Computed values

freestanding HfO2 membrane with (011) faces and 8 cation layers, derived from the polar oIII polymorph (Pca2_1), top and bottom surfaces each losing 1 O per 37 Å² cell and gaining 2 F per O lost, polar direction c
functional: one-shot HSE06 on r²SCAN+rVV10 orbitals and geometries
remark: this method missed its lab check; it may have no barrier to the lower form; only metastable; the k-mesh can miss a band edge
ionisation energy from the bulk band edge (polarisation's positive face): 8.29 eV
ionisation energy I from bulk Ev at the surface with negative bound charge: 9.61 eV

freestanding Hf0.5Zr0.5O2 membrane with (111) faces and 5 cation layers, derived from the polar oIII polymorph (Pca2_1), clean slab, biaxial strain of +1.5%, polar axis along c, alternating Hf/Zr layers
functional: one-shot HSE06 on r²SCAN+rVV10 orbitals and geometries
remark: not checked against measurements; the k-mesh can miss a band edge
IP of the P+ surface: 6.51 eV
ionisation energy I of the surface with negative bound charge: 7.80 eV
electron affinity of the positive polar surface: 2.17 eV
Eea (negatively polarised face): 3.45 eV
calculated band-gap energy (counting any surface states): 4.34 eV

freestanding ZrO2 membrane with (100) faces and 6 cation layers, derived from the polar oIII polymorph (Pca2_1), polarization along c, H2O adsorbed on both sides, 3 per side per 26 Å² surface cell
functional: HSE06 on r²SCAN+rVV10 geometries
remark: not checked against measurements; some molecules are loosely bound and turn easily; sensitive to the arrangement of H; the k-mesh can miss a band edge
depth of the valence band maximum below the higher of the two surface vacuum levels: 7.47 eV
IP (surface with the lower vacuum level): 7.43 eV
electron affinity (E_vac − EC), higher-E_vac face: 1.78 eV
electron affinity (E_vac − EC), lower-E_vac surface: 1.74 eV
calculated band-gap energy (counting any surface states): 5.69 eV

5-cation-layer rutile (P42/mnm) SnO2(100) slab in vacuum, clean surface
functional: HSE06 on r²SCAN+rVV10 geometries
remark: this method missed its lab check; the k-mesh can miss a band edge
IP (bulk VBM, average of both sides): 9.28 eV

free-standing (100) nanosheet of β-Ga2O3 (C2/m) containing 6 layers of cations, indexed on a 12.2 × 3.0 × 5.8 Å cell, 2×1 cell, with 1 × (O replaced by 2 F) on each face per 35 Å² cell
functional: r²SCAN+rVV10
remark: not checked against measurements; the k-mesh can miss a band edge
ionisation energy I (mean of top and bottom faces): 9.42 eV
mean of the top- and bottom-surface EAs: 6.50 eV
calculated band-gap energy (counting any surface states): 2.92 eV

(10-10) slab in vacuum with 6 cation layers cleaved from bulk wurtzite GaN (space group P6_3mc), both in-plane lattice parameters strained by -2%, bare faces
functional: one-shot HSE06 on r²SCAN+rVV10 orbitals and geometries
remark: not checked against measurements; the k-mesh can miss a band edge
ionisation energy I (mean of top and bottom faces): 6.42 eV
mean of the top- and bottom-surface EAs: 3.58 eV
calculated band-gap energy (counting any surface states): 2.84 eV

a free-standing (-111) film of 6 cation layers cut from monoclinic (P21/c) HfO2, 2×1 cell, bare, doped with 1 Si for Hf per 87 Å² cell, dopants in the outermost cation layer
functional: one-shot HSE06 on r²SCAN+rVV10 orbitals and geometries
remark: not checked against measurements; the k-mesh can miss a band edge
ionisation energy at the face closer to the dopants: 8.04 eV
ionisation potential of the surface furthest from the dopants: 7.60 eV
χ (dopant-side surface): 2.63 eV
EEA at the face opposite the dopant side: 2.18 eV
calculated band-gap energy (counting any surface states): 5.42 eV

substrate-free alpha-Al2O3 film (R-3c corundum) with (11-20) orientation and 6 layers of cations, lattice allowed to relax in the film plane, areas evaluated as cut, nothing adsorbed, axes of the 4.8 × 4.8 × 13.0 Å cell
functional: r²SCAN+rVV10
remark: not checked against measurements; the k-mesh can miss a band edge
ionisation energy I (mean of top and bottom faces): 7.30 eV
mean of the top- and bottom-surface EAs: 3.22 eV
calculated band-gap energy (counting any surface states): 4.08 eV

(110) slab in vacuum with 5 cation layers cleaved from bulk α-PbO2-type TiO2 (space group Pbcn), Miller indices referred to a 4.5 × 5.5 × 4.9 Å cell, clean surface
functional: r²SCAN+rVV10
remark: not checked against measurements; the k-mesh can miss a band edge
ionisation energy I (mean of top and bottom faces): 7.51 eV
mean of the top- and bottom-surface EAs: 4.49 eV
calculated band-gap energy (counting any surface states): 3.02 eV

free-standing (100) film of 2 cation layers cut from body-centred tetragonal (P42/mnm) ZnO, Miller indices referred to a 5.5 × 5.5 × 3.3 Å cell, clean surface
functional: one-shot HSE06 on r²SCAN+rVV10 orbitals and geometries
remark: this method missed its lab check; the k-mesh can miss a band edge
IP (bulk VBM, average of both sides): 6.86 eV